{"formula": "LaAg2Si2", "sg": "I4/mmm", "case": "(001) surface, ending in half a plane of Ag over Si", "xc": "r2SCAN", "Ag surface-atom displacement along the outward normal, referenced to the slab center [Å]": -0.38}
{"formula": "(010)-oriented Ni₃B surface", "sg": "No. 62", "case": "terminated by Ni over NiB", "xc": "r2SCAN", "Ni surface-atom displacement along the outward normal, referenced to the slab center [Å]": -0.09}
{"formula": "Ni3P2", "sg": "C2/m", "case": "(201) surface, ending in Ni over P", "xc": "r2SCAN", "Ni surface-atom displacement along the outward normal, referenced to the slab center [Å]": -0.47}
{"formula": "HfTaFe4", "sg": "F-43m", "case": "(110) surface, ending in half a plane of Fe over HfTaFe2", "xc": "r2SCAN", "Fe surface-atom displacement along the outward normal, referenced to the slab center [Å]": -0.10}
{"formula": "(101)-oriented V₃Zn₂ surface", "sg": "No. 139", "case": "terminated by Zn over V", "xc": "r2SCAN", "Zn surface-atom displacement along the outward normal, referenced to the slab center [Å]": -0.05}
{"formula": "(001)-oriented La₂Ni₂Al surface", "sg": "No. 15", "case": "terminated by half a plane of Al over La", "xc": "r2SCAN", "Al surface-atom displacement along the outward normal, referenced to the slab center [Å]": -0.24}
{"formula": "SrMg2Bi2", "sg": "P-3m1", "case": "(10-10) surface, ending in half a plane of Sr over MgBi", "xc": "r2SCAN+rVV10", "Sr surface-atom displacement along the outward normal, referenced to the slab center [Å]": -0.34}
{"formula": "LiCo2Ge", "sg": "Fm-3m", "case": "(111) surface, ending in half a plane of Li over Co", "xc": "r2SCAN", "Li surface-atom displacement along the outward normal, referenced to the slab center [Å]": 0.27}
{"formula": "(010)-oriented Mg₂GaVN₄ surface", "sg": "No. 31", "case": "terminated by Mg₂N₂ over GaVN", "xc": "r2SCAN", "N surface-atom displacement along the outward normal, referenced to the slab center [Å]": -0.03, "Mg surface-atom displacement along the outward normal, referenced to the slab center [Å]": -0.22}
{"formula": "(01-15)-oriented shandite-type Co₃InSnS₂ surface", "case": "terminated by half a plane of CoSn over S", "xc": "r2SCAN", "Sn surface-atom displacement along the outward normal, referenced to the slab center [Å]": -0.17, "Co surface-atom displacement along the outward normal, referenced to the slab center [Å]": -0.25}
{"formula": "Na2AgAs", "sg": "Cmcm", "case": "(001) surface, ending in half a plane of Na2As over Ag", "xc": "r2SCAN", "As surface-atom displacement along the outward normal, referenced to the slab center [Å]": 0.43}
{"formula": "(10-10)-oriented hcp Ru surface", "sg": "No. 194", "case": "terminated by Ru over Ru", "xc": "r2SCAN", "Ru surface-atom displacement along the outward normal, referenced to the slab center [Å]": -0.11}
{"formula": "(100)-oriented orthorhombic MoO₃ surface", "case": "terminated by O over Mo", "xc": "r2SCAN+rVV10", "O surface-atom displacement along the outward normal, referenced to the slab center [Å]": 0.01}
{"formula": "(112)-oriented LaNiCuSi₂ surface", "sg": "No. 129", "case": "terminated by Ni over Si", "xc": "r2SCAN", "Ni surface-atom displacement along the outward normal, referenced to the slab center [Å]": -0.46}
{"formula": "(101)-oriented tetragonal CsAuI₃ perovskite surface", "sg": "No. 139", "case": "terminated by half a plane of Au over I", "xc": "r2SCAN+rVV10", "Au surface-atom displacement along the outward normal, referenced to the slab center [Å]": -1.38}
{"formula": "LiMgAuSn", "sg": "F-43m", "case": "(100) surface, ending in half a plane of MgSn over LiAu", "xc": "r2SCAN", "Mg surface-atom displacement along the outward normal, referenced to the slab center [Å]": -0.36, "Sn surface-atom displacement along the outward normal, referenced to the slab center [Å]": -0.05}
{"formula": "BaSeF", "sg": "C2/m", "case": "(111) surface, ending in Se over F", "xc": "r2SCAN+rVV10", "Se surface-atom displacement along the outward normal, referenced to the slab center [Å]": 0.07}
{"formula": "(100)-oriented Ba₃Zr₂O₇ surface", "sg": "No. 139", "case": "terminated by Ba₃Zr₂O₇ over Ba₃Zr₂O₇", "xc": "r2SCAN", "Ba surface-atom displacement along the outward normal, referenced to the slab center [Å]": -0.15, "Zr surface-atom displacement along the outward normal, referenced to the slab center [Å]": -0.13}
{"formula": "Hf2Ti2N3", "sg": "C2/m", "case": "(001) surface, ending in Ti over N", "xc": "r2SCAN", "Ti surface-atom displacement along the outward normal, referenced to the slab center [Å]": -0.10}
{"formula": "(110)-oriented Cu₂ScO₄ surface", "sg": "No. 15", "case": "terminated by half a plane of Cu over ScO", "xc": "r2SCAN", "Cu surface-atom displacement along the outward normal, referenced to the slab center [Å]": -0.14}
{"formula": "(100)-oriented PNF₂ surface", "sg": "No. 36", "case": "terminated by F over PN", "xc": "r2SCAN+rVV10", "F surface-atom displacement along the outward normal, referenced to the slab center [Å]": 0.00}
{"formula": "MgHgO2", "sg": "R-3m", "case": "(01-12) surface, ending in O over MgHg", "xc": "r2SCAN", "O surface-atom displacement along the outward normal, referenced to the slab center [Å]": -0.15}
{"formula": "(110)-oriented NdP₃O₉ surface", "sg": "No. 20", "case": "terminated by NdO over 2 O", "xc": "r2SCAN", "O surface-atom displacement along the outward normal, referenced to the slab center [Å]": 0.01, "Nd surface-atom displacement along the outward normal, referenced to the slab center [Å]": -0.32}
{"formula": "(010)-oriented YCoGe₂ surface", "sg": "No. 63", "case": "terminated by Ge over Y", "xc": "r2SCAN", "Ge surface-atom displacement along the outward normal, referenced to the slab center [Å]": -0.08}
{"formula": "(103)-oriented YPt₅Al₂ surface", "sg": "No. 139", "case": "terminated by half a plane of Y over Pt", "xc": "r2SCAN", "Y surface-atom displacement along the outward normal, referenced to the slab center [Å]": -0.15}
{"formula": "Co13Ir2", "sg": "P-1", "case": "(212) surface, ending in Co13Ir2 over Co13Ir2", "xc": "r2SCAN", "Co surface-atom displacement along the outward normal, referenced to the slab center [Å]": -0.08, "Ir surface-atom displacement along the outward normal, referenced to the slab center [Å]": 0.00}
{"formula": "ZnFe2(AsO4)2(OH)2", "sg": "P21/c", "case": "(010) surface, ending in OH (out of FeAsO3H) over O, FeAsO2 (out of FeAsO3H), O, Zn, O and FeAsO3H", "xc": "r2SCAN+U", "H surface-atom displacement along the outward normal, referenced to the slab center [Å]": 0.39, "O surface-atom displacement along the outward normal, referenced to the slab center [Å]": 0.06}
{"formula": "LaNiSn2", "sg": "Cmcm", "case": "(001) surface, ending in LaNiSn2 over LaNiSn2", "xc": "r2SCAN", "La surface-atom displacement along the outward normal, referenced to the slab center [Å]": -0.12, "Ni surface-atom displacement along the outward normal, referenced to the slab center [Å]": -0.21, "Sn surface-atom displacement along the outward normal, referenced to the slab center [Å]": 0.17}
{"formula": "Ba2FeO4", "sg": "P21/c", "case": "(001) surface, ending in Ba over O", "xc": "r2SCAN+U", "Ba surface-atom displacement along the outward normal, referenced to the slab center [Å]": -0.12}
{"formula": "CuNiCr2O8", "sg": "C2/m", "case": "(112) surface, ending in O over 2 O", "xc": "r2SCAN+U", "O surface-atom displacement along the outward normal, referenced to the slab center [Å]": 0.15}
{"formula": "(10-1)-oriented double perovskite Y₂NiMnO₆ surface", "case": "terminated by O over O and O", "xc": "r2SCAN+U", "O surface-atom displacement along the outward normal, referenced to the slab center [Å]": -0.14}
{"formula": "SrNb2O6", "sg": "P21/c", "case": "(012) surface, ending in 2 O over SrO2", "xc": "r2SCAN", "O surface-atom displacement along the outward normal, referenced to the slab center [Å]": 0.04}